Simulation summary

| formula | space group | method | hole polaron mass [m_e] |
|---|---|---|---|
| Mo3Te4Se2 | P3m1, No. 156 | r²SCAN+rVV10 and r²SCAN | 1.2 |
| Nb3TeI7 | P3m1, No. 156 | r²SCAN+rVV10 and r²SCAN | 3.6 |
| Ag2SiO3 | P212121, No. 19 | r²SCAN | 8.0 |
| GaInZnTeS3 | P1, No. 1 | r²SCAN+rVV10 and r²SCAN | 0.93 |
| NiZnLa2O6 | C2/m, No. 12 | r²SCAN+U | 1.9 |
| Bi4Mg5Ca | P-3m1, No. 164 | r²SCAN+rVV10 and r²SCAN | 0.20 |
| CuYSe2 | C2/m, No. 12 | r²SCAN | 0.86 |
| As2Te3O11 | P-1, No. 2 | r²SCAN+rVV10 and r²SCAN | 7.1 |
| Nb2Bi2SrO9 | Cmc21, No. 36 | r²SCAN | 12 |
| ordered ZnSiSb0.5As1.5 | C2, No. 5 | r²SCAN | 0.26 |
| VTaBaO6 | P3, No. 143 | r²SCAN | 6.9 |
| Pt3Sr2O8 | C2/m, No. 12 | r²SCAN | 8.2 |
| YLa3S6 | R-3, No. 148 | r²SCAN+rVV10 and r²SCAN | 2.9 |
| YAG (Al5Y3O12) | - | r²SCAN | 11 |
| As2Te2O9 | Cc, No. 9 | r²SCAN | 12 |
| Ag2Ba3S4 | C2/m, No. 12 | r²SCAN+rVV10 and r²SCAN | 2.5 |
| MgBi4O8 | P-1, No. 2 | r²SCAN | 2.9 |
| GaAgGeS4 | I-4, No. 82 | r²SCAN | 2.4 |
| CdZnTe2 | Cm | r²SCAN+rVV10 and r²SCAN | 0.40 |
| KZnSb | P-6m2 | r²SCAN+rVV10 and r²SCAN | 0.38 |
| CdBe2Se3 | Fdd2 | r²SCAN | 0.80 |
| Ca5Ge2N6 | C2/c, No. 15 | r²SCAN | 5.5 |
| Ga5CuTe8 | C2, No. 5 | r²SCAN+rVV10 and r²SCAN | 0.40 |
| olivine-type SnCa2S4 | - | r²SCAN+rVV10 and r²SCAN | 1.9 |
| GaZn2AgS4 | I-42m, No. 121 | r²SCAN | 1.3 |
| U3O10H2 | P-1, No. 2 | r²SCAN | 19 |
| ordered ZnTe0.8Se0.2 | P3m1, No. 156 | r²SCAN+rVV10 and r²SCAN | 0.99 |
| PtP2O7 | P-1 | r²SCAN | 4.0 |
| AlSr3P3 | Cmce, No. 64 | r²SCAN+rVV10 and r²SCAN | 1.6 |
| ScMgYSe4 | Imma, No. 74 | r²SCAN+rVV10 and r²SCAN | 1.2 |
| ordered AgGa0.5Al0.5Te2 | I-4, No. 82 | r²SCAN+rVV10 and r²SCAN | 0.36 |
| Ca2W3O8 | Cm | r²SCAN+U | 7.6 |